HSE06 predicts that a vacancy of Hf next to a vacancy of O in HfO2 (Pca21) (remark: v_Hf(-4) may not be converged; v_Hf can rearrange into a lower defect) has an E_bind for Fermi energy at mid-gap (> 0 is attractive) of 3.22 eV.